Fe₂Ir₂Mn₂AlGa (P-4m2, no. 115) was studied in r2SCAN meta-GGA, where its V/N equals 13.5 Å³/atom.